Calculated properties

r2SCAN gives an O atom (bonded to 2 In and 2 Zn; 3.70 Å from the defect) at an O vacancy holding two H (charge +2; as one H on metal and a hydroxyl; the missing O was bonded to 2 In and 2 Zn; nearest metals In at 2.0 Å, In at 2.2 Å, Zn at 2.2 Å, Zn at 2.3 Å and Ga at 3.4 Å) in amorphous InGaZnO4 of low density (5.24 g/cm³) (remark: such values missed their lab check; a learned potential made the glass) a ¹⁷O quadrupole coupling constant (C_Q) of 2.53 MHz and a quadrupolar asymmetry of 0.76.